Simulation summary

compound  symmetry  system  method  remark  mean transverse strain [%]
trigonal Ta5Ti3C4  P3m1  -1.5% uniaxial deformation along [0001]  PBEsol  -  0.340
L11 CuNi  R-3m  -0.8% uniaxial deformation along [1-100]  LDA  doubtful  0.250
rhombohedral ordered Ge0.7Si0.3  R3m  +3% uniaxial deformation along [0001]  PBE  -  -0.395
tetragonal Al5Cu2Ni3  P4/mmm  -3% uniaxial deformation along [110]  PBE  -  0.987